DFT (LDA) run on Pt2Nb2S6TeSe (Cm) (remark: doubtful: it includes the strain energy of another functional's geometry) finished: energy of mixing from NbPtS3Se and NbPtS3Te in the Pm structure = 1.432 meV/atom